Computed values

r2SCAN meta-GGA gives a neutral Sc vacancy defect (13-fold site) in Sc3Co2Ga (P4/mmm, No. 123) (24-atom cell) (remark: doubtful) a cell spin magnetic moment of 2.957 Bohr magnetons.